When a slab model of the antipolar orthorhombic Pbca ZrO$_{2}$ (100) surface (free-standing, 6 cation layers) (bare slab, lateral cell dimensions optimized, areas based on the original cut, indices in the 10.1 × 5.3 × 5.1 Å basis) is calculated with HSE06 on r2SCAN+rVV10 geometries (remark: not checked against measurements), the specific surface energy (mean of both faces) is 1.73 J m⁻², the energy with respect to the bulk monoclinic (P21/c) phase is 536.6 meV per cation, the ΔE$_{bulk}$ of the parent phase relative to the m-phase (P21/c) is 55.1 meV per cation and the absolute vacuum-level difference between the two surfaces is 0.00 eV.
We ran LDA on r2SCAN+rVV10 geometries on a polar o-phase (Pca21) Hf$_{0.5}$Zr$_{0.5}$O$_{2}$ (001) film with 6 layers of metal ions and vacuum on both sides (polar axis c, Hf and Zr in alternate planes, with 1 × (O replaced by N on the positive face and O replaced by F on the negative face) per 26 Å² cell) (remark: not checked against measurements) and found that its specific surface energy (mean of both faces, relative to the crystal and free HF and NH3 and H2O at 0 K) is 2.36 J m⁻², its energy relative to the bulk monoclinic (P21/c) phase and free HF and NH3 and H2O at 0 K is 692.7 meV per cation, its ΔE$_{bulk}$ of the parent phase relative to the m-phase (P21/c) is 43.9 meV per cation and its vacuum level offset ΔE$_{vac}$ (positive polar face minus negative polar face) is 0.35 eV.
When an m-HfO$_{2}$ ($\bar{1}$01) slab in vacuum (P21/c, 8 cation layers) (each face with 1 extra O in peroxide form per 35 Å² surface cell) is calculated with one-shot HSE06 on r2SCAN+rVV10 orbitals and geometries (remark: not checked against measurements), the specific surface energy (mean of both faces, relative to the crystal and free O2 at 0 K) is 1.53 J m⁻², the excess energy over the bulk monoclinic (P21/c) polymorph and free O$_{2}$ molecules at 0 K is 415.0 meV per cation, the E$_{ads}$ per O bound as peroxide (vs. bare film + O$_{2}$, negative if favorable) is 0.131 eV and the shift in bulk-based ionization potential from the bare-slab value (averaged over both surfaces) is 1.32 eV.
When a freestanding (100)-oriented film of θ-phase Al$_{2}$O$_{3}$ (C2/m, 4 cation layers thick) (indexed with a = 11.8 Å, b = 2.9 Å, c = 5.6 Å, no adsorbates) is calculated with r2SCAN on r2SCAN+rVV10 geometries (remark: not checked against measurements), the specific surface energy (mean of both faces) is 0.79 J m⁻², the energy relative to the bulk α (corundum, R-3c) phase is 256.3 meV per cation, the energy of the crystal that it was cut from relative to the bulk α (corundum, R-3c) phase is 54.6 meV per cation and the absolute vacuum-level difference between the two surfaces is 0.00 eV.
We ran PBEsol on r2SCAN+rVV10 geometries on brookite TiO$_{2}$(001) (Pbca, free-standing slab, 6 cation layers) (both surfaces with 1 × (2 F in place of one O) per 50 Å² cell each, indexed to a 9.2 Å × 5.4 Å × 5.1 Å cell) (remark: not checked against measurements) and found that its specific surface energy (mean of both faces, relative to the crystal and free HF and H2O at 0 K) is 0.47 J m⁻², its substitution energy per O replaced with 2 F, relative to the clean slab, with HF as reactant and H$_{2}$O as by-product (negative if exothermic) is -1.762 eV and its absolute vacuum-level difference between the two surfaces is 0.00 eV.
When a (100)-cut slab of B1-MgO (Fm-3m) with 8 cationic layers and vacuum on both sides (2×2 cell, with 1 × (O replaced by 2 Cl) on each face per 35 Å² cell) is calculated with LDA on r2SCAN+rVV10 geometries (remark: not checked against measurements), the specific surface energy (mean of both faces, relative to the crystal and free HCl and H2O at 0 K) is 1.01 J m⁻², the energy relative to the bulk rock salt (Fm-3m) phase and free HCl and H2O at 0 K is 138.3 meV per cation, the substitution energy per O replaced with 2 Cl, relative to the clean slab, with HCl as reactant and H$_{2}$O as by-product (negative if exothermic) is -0.399 eV and the absolute vacuum-level difference between the two surfaces is 0.00 eV.
When a free-standing β-Ga$_{2}$O$_{3}$ (001) slab (C2/m phase) with 6 cation layers (indexed with a = 12.2 Å, b = 3.0 Å, c = 5.8 Å, no adsorbates) is calculated with r2SCAN+rVV10 (remark: not checked against measurements), the specific surface energy (mean of both faces) is 1.87 J m⁻², the energy relative to the bulk β (C2/m) phase is 362.3 meV per cation and the absolute vacuum-level difference between the two surfaces is 0.00 eV.
When a free-standing (110) film of 9 cation layers cut from rock salt (Fm-3m) ZnO (bare) is calculated with one-shot HSE06 on r2SCAN+rVV10 orbitals and geometries (remark: not checked against measurements), the specific surface energy (mean of both faces) is 1.64 J m⁻², the E − E$_{bulk}$(wurtzite, P63mc) is 547.8 meV per cation and the energy of the crystal that it was cut from relative to the bulk wurtzite (P63mc) phase is 256.7 meV per cation.
We ran PBEsol on r2SCAN+rVV10 geometries on a substrate-free SnO$_{2}$ film (tetragonal rutile, P42/mnm) with (110) orientation and 4 layers of cations (2×1 supercell, 2 HCl adsorbed on each surface per 43 Å² cell) (remark: not checked against measurements) and found that its specific surface energy (mean of both faces, relative to the crystal and free HCl at 0 K) is -0.30 J m⁻², its ΔE vs. bulk rutile (P42/mnm) + free HCl at 0 K is -99.5 meV per cation and its adsorption energy per HCl relative to the bare film (negative if favorable) is -1.922 eV.
We ran r2SCAN+rVV10 on a freestanding (111) film of cubic-phase CeO$_{2}$ (fluorite, space group Fm-3m) with a thickness of 3 cation layers (unpassivated) (remark: not checked against measurements) and found that its specific surface energy (mean of both faces) is 1.05 J m⁻², its energy relative to the bulk cubic (fluorite, Fm-3m) phase is 558.9 meV per cation and its absolute vacuum-level difference between the two surfaces is 0.01 eV.
We ran one-shot HSE06 on r2SCAN+rVV10 orbitals and geometries on a (110)-cut slab of B1-AlN (Fm-3m) with 10 cationic layers and vacuum on both sides (unpassivated) (remark: not checked against measurements) and found that its specific surface energy (mean of both faces) is 3.53 J m⁻², its E − E$_{bulk}$(wurtzite, P63mc) is 820.1 meV per cation and its energy of the crystal that it was cut from relative to the bulk wurtzite (P63mc) phase is 314.4 meV per cation.
We ran optB88-vdW//rev-vdW-DF2 on dinickel silicide(101) surface [No. 62] (outer planes as cut: Si/Si/Ni/Ni at depths of 0.0/0.8/1.1/1.4 Å, axes: 5.0 × 3.7 × 7.0 Å) (remark: not checked against measurements) and found that its specific surface energy (at mid-range chemical potentials) is 1.98 J m⁻².
We ran rev-vdW-DF2 on zirconium disilicide(021) surface [No. 63] (outer planes as cut: Zr/Si/Si/Si at depths of 0.0/0.7/1.0/2.0 Å, axes: 3.7 × 14.8 × 3.7 Å) (remark: not checked against measurements) and found that its specific surface energy is 2.39 J m⁻².
We ran GGA-PBEsol on the (110) surface of RuAl [Pm-3m] (unreconstructed) (remark: not checked against measurements) and found that its specific surface energy is 2.53 J m⁻².
When the (111) surface of RhSi [Pnma] (outer planes as cut: Rh/Rh/Si/Rh at depths of 0.0/0.2/1.1/1.2 Å, axes: 5.6 × 3.1 × 6.4 Å) is calculated with RPBE//rev-vdW-DF2 (remark: not checked against measurements), the specific surface energy (at mid-range chemical potentials) is 1.71 J m⁻².
We ran GGA-PBEsol on nickel monoaluminide(320) surface [No. 221] (off-axis (110), non-reconstructed, step termination of lowest PBEsol energy at midpoint μ, min. coordination 8 at Al, aluminum surplus of 0.5 atoms/period after accounting for bulk and terraces) (remark: not checked against measurements) and found that its specific surface energy (chemical potentials midway between the pure elements' limits) is 1.94 J m⁻².